DFT results

Mn2Rh4AlSi in P4/mmm by DFT (r2SCAN) (remark: doubtful: it includes the strain energy of another functional's geometry) => mixing energy relative to MnRh<sub>2</sub>Al and MnRh<sub>2</sub>Si in the Fm-3m structure -37.51 meV/atom